Simulation summary

When KErW2O8 (potassium erbium double tungstate) (C2/c) is calculated with r2SCAN, the electron density-of-states effective mass is 6.3 m_0, the CB effective density of states at 300 K is 4e+20 per cm³, the energy of the next conduction band above the lowest one is 0.14 eV, the mh* is 5.4 m_0, the hole DOS effective mass is 8.6 m_0 and the VB effective density of states at 300 K is 6.4e+20 per cm³.

When MnZnMg2O4 (I-42m) is calculated with r2SCAN+U, the electron density-of-states effective mass is 0.33 m_0, the CB effective density of states at 300 K is 4.7e+18 per cm³, the spacing of the two lowest conduction bands in the spin channel of the CBM is 2.70 eV, the mh* is 3.1 m_0, the hole DOS effective mass is 8.6 m_0 and the VB effective density of states at 300 K is 6.4e+20 per cm³.

We ran r2SCAN on PaKCsF6 (P-31c) and found that its electron density-of-states effective mass is 0.52 m_0, its CB effective density of states at 300 K is 9.4e+18 per cm³, its spacing of the two lowest conduction bands in the spin channel of the CBM is 0.20 eV, its energy of the opposite-spin conduction band minimum above the CBM is 0.05 eV, its hole DOS effective mass is 28 m_0 and its VB effective density of states at 300 K is 3.8e+21 per cm³.

We ran r2SCAN+rVV10 on C6H11N7O4 (P-1) and found that its electron density-of-states effective mass is 5.1 m_0, its CB effective density of states at 300 K is 2.9e+20 per cm³, its energy of the next conduction band above the lowest one is 0.59 eV, its mh* is 3.0 m_0, its hole DOS effective mass is 4.2 m_0 and its VB effective density of states at 300 K is 2.1e+20 per cm³.

When UTlCsBr6 (P-31c) is calculated with r2SCAN+U, the electron density-of-states effective mass is 16 m_0, the CB effective density of states at 300 K is 1.7e+21 per cm³, the spacing of the two lowest conduction bands in the spin channel of the CBM is 0.00 eV, the energy of the opposite-spin conduction band minimum above the CBM is 0.98 eV, the mh* is 5.9 m_0 and the hole DOS effective mass is 3.4 m_0.

When ScTl3K4O8 (R-3m) is calculated with r2SCAN, the electron density-of-states effective mass is 0.35 m_0, the CB effective density of states at 300 K is 5.2e+18 per cm³, the energy of the next conduction band above the lowest one is 1.92 eV, the mh* is 2.0 m_0, the hole DOS effective mass is 2.0 m_0 and the VB effective density of states at 300 K is 7.4e+19 per cm³.

When VInCl2F (P4/mmm) is calculated with r2SCAN+U, the electron density-of-states effective mass is 0.30 m_0, the CB effective density of states at 300 K is 4.1e+18 per cm³, the spacing of the two lowest conduction bands in the spin channel of the CBM is 0.98 eV, the mh* is 9.6 m_0, the hole DOS effective mass is 19 m_0 and the VB effective density of states at 300 K is 2.1e+21 per cm³.

We ran r2SCAN on LaCaLiS3 (Pnma) and found that its electron density-of-states effective mass is 1.0 m_0, its CB effective density of states at 300 K is 2.7e+19 per cm³, its energy of the next conduction band above the lowest one is 0.27 eV, its mh* is 1.1 m_0, its hole DOS effective mass is 1.2 m_0 and its VB effective density of states at 300 K is 3.3e+19 per cm³.

We ran r2SCAN+rVV10 on C15H16O3S (Pc) and found that its electron density-of-states effective mass is 3.9 m_0, its CB effective density of states at 300 K is 1.9e+20 per cm³, its energy of the next conduction band above the lowest one is 0.00 eV, its mh* is 11 m_0, its hole DOS effective mass is 7.2 m_0 and its VB effective density of states at 300 K is 4.8e+20 per cm³.

We ran r2SCAN+rVV10 on YDyRb2S4 (P2/m) and found that its electron density-of-states effective mass is 1.2 m_0, its CB effective density of states at 300 K is 3.4e+19 per cm³, its energy of the next conduction band above the lowest one is 0.01 eV, its mh* is 0.89 m_0, its hole DOS effective mass is 1.8 m_0 and its VB effective density of states at 300 K is 6e+19 per cm³.

We ran r2SCAN+rVV10 on C12H20S6 (I41/a) and found that its electron density-of-states effective mass is 8.2 m_0, its CB effective density of states at 300 K is 5.9e+20 per cm³, its energy of the next conduction band above the lowest one is 0.00 eV, its mh* is 4.2 m_0, its hole DOS effective mass is 5.9 m_0 and its VB effective density of states at 300 K is 3.6e+20 per cm³.

We ran r2SCAN+rVV10 on C32H22Cd2N6O14 (P-1) and found that its electron density-of-states effective mass is 15 m_0, its CB effective density of states at 300 K is 1.5e+21 per cm³, its energy of the next conduction band above the lowest one is 0.10 eV, its mh* is 15 m_0, its in-plane hole mass is 9.9 m_0 and its hole DOS effective mass is 15 m_0.